{"formula": "GeSc2SeTe3", "sg": "Imm2", "case": "-1.2% biaxial strain in the (001) plane", "xc": "DFT (PBE)", "remark": "doubtful: the gap is so narrow that the bands may be inverted", "harmonic average of the effective mass of holes over crystal directions [m_0]": 0.334}
{"formula": "In4Ga4S3Se5", "sg": "P3m1, trigonal", "case": "[1-100]–[0001] shear strain: +2.25%", "xc": "RPBE+D3", "remark": "doubtful", "harmonic average of the effective mass of holes over crystal directions [m_0]": 0.278}
{"formula": "Tl2CdSnTe4", "sg": "I-42m, tetragonal", "case": "uniaxial strain ε = +0.75% along [110]", "xc": "DFT-LDA", "harmonic average of the effective mass of holes over crystal directions [m_0]": 0.445}
{"formula": "HfZrO4", "sg": "P-4m2, tetragonal", "case": "uniaxial strain ε = -2% along [100]", "xc": "DFT (PBE)", "remark": "doubtful", "harmonic average of the effective mass of holes over crystal directions [m_0]": 1.244}
{"formula": "Mg4GeHfO8", "sg": "P3m1", "xc": "DFT (PBEsol)", "harmonic average of the effective mass of holes over crystal directions [m_0]": 3.073}
{"formula": "LiScZr2O6", "sg": "C2/m, monoclinic", "xc": "DFT-LDA", "harmonic average of the effective mass of holes over crystal directions [m_0]": 1.377}
{"formula": "ZnLa4HgSe8", "sg": "I-4, tetragonal", "case": "(001) in-plane biaxial strain of +1%", "xc": "DFT (PBE)", "harmonic average of the effective mass of holes over crystal directions [m_0]": 0.823, "E_strained − E_unstrained [meV atom⁻¹]": 1.125, "average in-plane stress (tensile positive) [GPa]": 0.594}
{"formula": "SnCdO2", "sg": "P4mm, tetragonal", "xc": "rVV10", "harmonic average of the effective mass of holes over crystal directions [m_0]": 0.913}